When Sn substituting for Ti (14-fold site) in Ti4GeN2 (space group Cmcm) (1 in 24) is calculated with BEEF-vdW (remark: doubtful: it includes the strain energy of another functional's geometry), the substitution energy is 3.85 eV.

When Nb substituting for W (next to 8 W) in TaW3 (space group P4/mmm) (1 in 24) is calculated with PBEsol, the substitution energy is -0.05 eV.

When Ca_La (next to 6 La and 6 Sc) in La2Sc (space group No. 155) (1 of 16 replaced) is calculated with rev-vdW-DF2 (remark: doubtful: it includes the strain energy of another functional's geometry), the substitution energy is 0.28 eV.

When In_Mn in full-Heusler Co2MnGa (1 of 8 replaced) is calculated with PBEsol, the substitution energy is 1.24 eV.

We ran LDA on Hg_In in φ-AgIn2 (space group No. 140) (1 of 16 replaced) (remark: doubtful: it includes the strain energy of another functional's geometry) and found that its substitution energy is -0.01 eV.

We ran r2SCAN+D3(BJ) on Hg_Al in H6AlO4I (space group No. 15) (1 of 4 replaced) and found that its substitution energy is 9.55 eV.

We ran PET-OMat-S (machine-learned potential) on Cd substituting for Ga (3-fold site) in Ga2B5N6As (space group Cm) (1 in 6) and found that its substitution energy is 2.68 eV.

When Si substituting for Al (site 2 of 2) in BaAl4O7 (space group C2/c) (1 in 8) is calculated with r2SCAN+D3(BJ)-ATM, the substitution energy is 3.38 eV.

We ran SevenNet-0 (machine-learned potential) on Bi_S in MgZn3S4 (space group No. 215) (1 of 16 replaced) and found that its substitution energy is 3.18 eV.

When O_S in Pd3In2S2 (space group No. 166) (1 of 8 replaced) is calculated with HSE06, the substitution energy is 0.30 eV.

When Ag_Mg in Ba2MgH6 (space group No. 225) (1 of 8 replaced) is calculated with PBEsol, the substitution energy is 2.22 eV.

We ran HSE06 on W_Ti (site 1 of 4) in Ti8CN4 (space group No. 115) (1 of 16 replaced) and found that its substitution energy is 1.88 eV.

When Zr_Ta (site 1 of 2) in TaIr3 (space group No. 166) (1 of 12 replaced) is calculated with r2SCAN, the substitution energy is -0.14 eV.

We ran PET-OMat-S (machine-learned potential) on Ta substituting for Zr (site 3 of 3) in HfZr5P6 (space group C2/m) (1 in 15) and found that its substitution energy is 1.90 eV.

We ran OFR2 on Cd_Mg in MgPt3 (space group No. 65) (1 of 8 replaced) (remark: doubtful: it includes the strain energy of another functional's geometry) and found that its substitution energy is 1.26 eV.

When Re substituting for Cu in Cu3Sn (space group P63/mmc) (1 in 18) is calculated with PBEsol, the substitution energy is 1.78 eV.

When Pb_Al (site 1 of 2) in Ga2Al3N5 (space group No. 119) (1 of 15 replaced) is calculated with r2SCAN+rVV10, the substitution energy is 6.59 eV.

When Sr_Ca in CaFeCoC2 (space group No. 119) (1 of 5 replaced) is calculated with TM (remark: doubtful: it includes the strain energy of another functional's geometry), the substitution energy is 0.26 eV.

We ran HSE06 on As_Bi in AuInBi (space group No. 12) (1 of 8 replaced) (remark: doubtful: it includes the strain energy of another functional's geometry) and found that its substitution energy is 0.53 eV.

We ran r2SCAN on In substituting for Al in V3Al (space group Pm-3n) (1 in 8) and found that its substitution energy is 0.87 eV.

We ran r2SCAN on Pt substituting for Au in Li2AuSn2 (space group Fddd) (1 in 6) and found that its substitution energy is -0.50 eV.

We ran HSE06 on Ga_Co in V2Mn3CoSi2 (space group No. 160) (1 of 4 replaced) and found that its substitution energy is 2.27 eV.

When Cd substituting for Y (site 1 of 3) in monoclinic Y2O3 (space group C2/m) (1 in 18) is calculated with LDA (remark: doubtful: it includes the strain energy of another functional's geometry), the substitution energy is 8.39 eV.

When Zr substituting for V in CV2 (space group P-3m1) (1 in 18) is calculated with MS-B86bl (remark: doubtful: it includes the strain energy of another functional's geometry), the substitution energy is 0.98 eV.